Computed values

Compound; Space group; System; Functional; Remark; Result
cubic Y₂O₃; Ia3̄, No. 206; Oᵢ center, spin magnetic moments of 0 and 1 μB in charge states 0 and -1, respectively, metastable in charge state 0; HISS; "a lower electronic state was found; one charge is never the lowest (negative U); one vibration describes it poorly; from an extrapolated curve; such values missed their lab check"; Huang Rhys factor (charge -1, from the geometry of charge 0) 150
monoclinic ZrO2; P21/c; Au on Zr's site, net spin 1 μB at charge -2 and 0 μB at charge -3, in a metastable form at charge -2; HSE06; "it has rearranged away from the named sites; one vibration describes it poorly; such values missed their lab check"; "Huang Rhys factor (charge -2, from the geometry of charge -3) 90; effective phonon energy (charge -2, along the -2/-3 configuration coordinate) 16 meV; Huang Rhys factor (charge -3, from the geometry of charge -2) 86; effective phonon energy (charge -3, along the -2/-3 configuration coordinate) 17 meV"
beta-Ga₂O₃; C2/m, No. 12; S(O)–V(Ga), Ga site with 4 O neighbours at a mean 1.84 Å and O site with 3 Ga neighbours at a mean 1.91 Å, magnetic moment 0 μ_B at q = -1 and 1 μ_B at q = -2, metastable configuration at q = -1; HSE06; "the same atoms are lower as another defect; a lower electronic state was found; one charge is never the lowest (negative U); one vibration describes it poorly; from an extrapolated curve; such values missed their lab check"; Huang Rhys factor (charge -2, from the geometry of charge -1) 77
β-Si₃N₄; P6₃/m, No. 176; Al(Si)–O(N), 3-fold Si-coordinated N site, mean distance 1.73 Å, total magnetic moment 0 μB for q = 0 and 1 μB for q = -1; HSE06; "one charge is never the lowest (negative U); one vibration describes it poorly; such values missed their lab check"; "Huang Rhys factor (charge 0, from the geometry of charge -1) 50; effective phonon energy (charge 0, along the 0/-1 configuration coordinate) 67 meV; effective phonon energy (charge -1, along the 0/-1 configuration coordinate) 38 meV; emission width at 0 K (hole capture at charge -1) 0.57 eV"